First-principles data

Q: What does r2SCAN+U give for monoclinic Na$_2$BaCuV$_2$O$_8$ (C2/c)?
A: The magnitude of the Ba quadrupole coupling constant is 66.2 MHz, the highest Ba NQR frequency is 33.1 MHz, the copper electric field gradient (V$_{zz}$) is -16.6 ×10²¹ V/m², the EFG asymmetry (Cu) is 0.08, the magnitude of the Cu quadrupole coupling constant is 88.5 MHz and the highest Cu NQR frequency is 44.3 MHz.

Q: What does r2SCAN give for Ba2Pd6ZnGa (C2/m)?
A: The magnitude of the Zn quadrupole coupling constant is 26.3 MHz, the highest Zn NQR frequency is 7.85 MHz, the gallium electric field gradient (V$_{zz}$) is -11.8 ×10²¹ V/m², the EFG asymmetry (Ga) is 0.00, the magnitude of the Ga quadrupole coupling constant is 48.6 MHz and the highest Ga NQR frequency is 24.3 MHz.

Task: estimate the r2SCAN result for monoclinic NaCr(SeO$_4$)$_2$ (C2/m).
Answer: magnitude of the Cr quadrupole coupling constant 6.09 MHz, highest Cr NQR frequency 3.15 MHz, selenium electric field gradient (V$_{zz}$) -6.28 ×10²¹ V/m² and EFG asymmetry (Se) 0.29

Task: estimate the r2SCAN+rVV10 result for monoclinic ReNClF$_5$ (P2$_1$/m).
Answer: magnitude of the N quadrupole coupling constant 1.55 MHz, highest N NQR frequency 1.17 MHz, chlorine electric field gradient (V$_{zz}$) 46.6 ×10²¹ V/m², EFG asymmetry (Cl) 0.02, magnitude of the Cl quadrupole coupling constant 92.1 MHz and highest Cl NQR frequency 46.0 MHz

Q: What does r2SCAN give for monoclinic scandium protactinium vanadium oxide (ScPaVO$_6$) (C2)?
A: The magnitude of the V quadrupole coupling constant is 4.78 MHz and the highest V NQR frequency is 1.02 MHz.

Q: What does r2SCAN give for orthorhombic La-Ir-Zn-Al compound LaIrZn$_2$Al (Imm2)?
A: The magnitude of the Al quadrupole coupling constant is 8.03 MHz and the highest Al NQR frequency is 2.40 MHz.

Q: What does r2SCAN give for CsSO3F (P21/c)?
A: The magnitude of the S quadrupole coupling constant is 17.2 MHz, the highest S NQR frequency is 8.59 MHz, the fluorine electric field gradient (V$_{zz}$) is 23.0 ×10²¹ V/m² and the EFG asymmetry (F) is 0.00.

Q: What does r2SCAN give for monoclinic Li$_3$Mg$_2$SbO$_6$ (C2/m)?
A: The magnitude of the Sb quadrupole coupling constant is 34.6 MHz and the highest Sb NQR frequency is 9.85 MHz.

Q: What does r2SCAN give for ScMg2 (P6/mmm)?
A: The magnitude of the Mg quadrupole coupling constant is 5.88 MHz and the highest Mg NQR frequency is 1.76 MHz.

Task: estimate the r2SCAN+U result for tetragonal rubidium manganese vanadium oxide (Rb$_2$MnV$_2$O$_7$) (P4$_2$/mnm).
Answer: magnitude of the V quadrupole coupling constant 4.43 MHz and highest V NQR frequency 0.930 MHz

Task: estimate the r2SCAN result for CaNbO2N (P21/c).
Answer: magnitude of the N quadrupole coupling constant 1.74 MHz and highest N NQR frequency 1.46 MHz

Q: What does r2SCAN give for tetragonal barium palladium indium germanide (BaPdInGe$_2$) (I4mm)?
A: The magnitude of the Pd quadrupole coupling constant is 12.6 MHz, the highest Pd NQR frequency is 3.78 MHz, the indium electric field gradient (V$_{zz}$) is -8.18 ×10²¹ V/m², the EFG asymmetry (In) is 0.00, the magnitude of the In quadrupole coupling constant is 153 MHz and the highest In NQR frequency is 25.5 MHz.